{"formula": "hexagonal SiC", "sg": "#186", "case": "one Pb atom replacing one Si atom at the (0001)-plane stacking fault SF(4,1), 4H host, Zhdanov sequence running toward the Si-terminated surface, 0 charge state, energy zero at its bulk hexagonal site", "xc": "r²SCAN (VASP)", "remark": "not checked against measurements", "site energy (0.3 Å from the fault's middle towards the cation face, in cubic stacking) [eV]": 0.054, "site energy (2.2 Å from the fault's middle towards the anion face, in cubic stacking) [eV]": 0.050, "site energy (2.8 Å from the fault's middle towards the cation face, in hexagonal stacking) [eV]": 0.001, "site energy (4.7 Å from the fault's middle towards the anion face, in cubic stacking) [eV]": 0.084, "site energy (9.8 Å from the fault's middle towards the anion face, in cubic stacking) [eV]": 0.094}
{"formula": "clean p(2×2)-reconstructed Si0.5Ge0.5(100) surface with asymmetric dimers", "case": "C atom (in C4H12NSi; bonded to 3 H and Si; one of 2 alike) of reacted SiMe2(NMe2)2 (split into C4H12NSi (on Ge and Si) and C2H6N (on Si)), 0.82 nm⁻² coverage", "xc": "HSE06 ΔSCF on r²SCAN+rVV10 geometries", "remark": "its lab check passed, but had no case like this; one random arrangement of the alloy; other products may be lower", "core-level C 1s binding energy (from the vacuum level of the adsorbate-free surface, calibrated to one measured line) [eV]": 289.71}